With PBEsol, we obtain for the (10-11) surface of Mo3N2 (R-3c) (6.2 Å film) a DOS near E_F (about ±0.2 eV) of 0.655 states/eV per atom. With LDA, we obtain for MnAgZn (P4/nmm, No. 129) a DOS near E_F (about ±0.2 eV) of 0.562 states/eV per atom.